First-principles data

| Formula | System | Theory | Near-Fermi-level density of states (DOS, window half-width ≈ 0.2 eV) [states/eV per atom] |
|---|---|---|---|
| NbWS2Te2 | atomically thin sheet | GGA-PBEsol | 0.641 |